Simulation summary

When NaAg3TiS4 (space group P-43m) is calculated with DD-r²SCANH, the calculated lowest direct band-gap energy E$_{dir}$ is 3.333 eV.
When GaAlAsSb (space group P3m1) ((0001)-plane biaxial strain: -3.6%, cell clamped out of plane) is calculated with AM05, the calculated lowest direct band-gap energy E$_{dir}$ is 0.515 eV.
When zinc titanium nitride (space group I-42d) (biaxial ε$_∥$ = +4.5%, (001) plane) is calculated with GLLB-SC, the calculated lowest direct band-gap energy E$_{dir}$ is 3.933 eV.
When CsZnBiF6 (space group P312) (-1.5% biaxial strain in the (10-10) plane) is calculated with r²SCAN+D4, the calculated lowest direct band-gap energy E$_{dir}$ is 5.226 eV.
When Sr$_2$Cu$_2$ZrSe$_5$ (space group C2/m) is calculated with HISS+SOC, the calculated lowest direct band-gap energy E$_{dir}$ is 1.090 eV.
We ran CAM-B3LYP on MgCd$_3$Te$_4$ (space group Pmm2) and found that its calculated lowest direct band-gap energy E$_{dir}$ is 4.338 eV.
When InAl$_3$Se$_4$ (space group P6$_3$mc) is calculated with HSE06+D3(BJ), the calculated lowest direct band-gap energy E$_{dir}$ is 2.476 eV, the hole effective mass (harmonic mean over directions) is 0.413 m₀, the G$_{VRH}$ is 21.17 GPa, the Young's modulus (Voigt–Reuss–Hill average) is 53.00 GPa, the elastic stiffness coefficient c$_{11}$ is 95.44 GPa and the elastic stiffness coefficient c$_{12}$ is 27.91 GPa.
When rubidium azide (space group I4/mcm) (lattice parameters set to CsN$_3$ values) is calculated with MGGAC, the calculated lowest direct band-gap energy E$_{dir}$ is 4.911 eV.
When CoAg$_3$C$_6$As$_6$ (space group P-31m) is calculated with DD-RSH-CAM, the calculated lowest direct band-gap energy E$_{dir}$ is 2.075 eV.
When AgLaTe2 (space group R-3m) is calculated with HSE06 hybrid DFT, the calculated lowest direct band-gap energy E$_{dir}$ is 2.379 eV and the hole effective mass (harmonic mean over directions) is 0.515 m₀.
When In$_2$AlGa$_3$Sb$_6$ (space group P1) is calculated with PBE0, the calculated lowest direct band-gap energy E$_{dir}$ is 1.312 eV.
When Ca2BeSbBi (space group Cmc21) is calculated with DFT (PBEsol), the calculated lowest direct band-gap energy E$_{dir}$ is 0.609 eV.
When Al$_5$P$_4$As (space group I-4m2) ([100] axis strained by -3.6%, remaining dimensions unchanged) is calculated with HSE06 hybrid DFT, the calculated lowest direct band-gap energy E$_{dir}$ is 2.044 eV.
We ran HSE06+D3 on Mg2Ga2S3Te2 (space group P-3m1) and found that its calculated lowest direct band-gap energy E$_{dir}$ is 2.917 eV.
We ran LAK on CsK$_2$Br$_3$ (space group Immm) (under 4 GPa pressure) and found that its calculated lowest direct band-gap energy E$_{dir}$ is 5.271 eV.
When cubic vacancy-ordered double perovskite rubidium hexaiodotellurate(IV) is calculated with r²SCAN50, the calculated lowest direct band-gap energy E$_{dir}$ is 4.072 eV.